Computed values

Q: What does r2SCAN meta-GGA give for AuSiP (R3m) (remark: signs depend on the cell's orientation)?
A: The Pockels tensor component r33 (electronic part) is 1.15 pm/V, the Pockels tensor component r22 (electronic part) is -0.03 pm/V, the Pockels tensor component r13 (electronic part) is 0.04 pm/V and the Pockels tensor component r51 (electronic part) is 0.04 pm/V.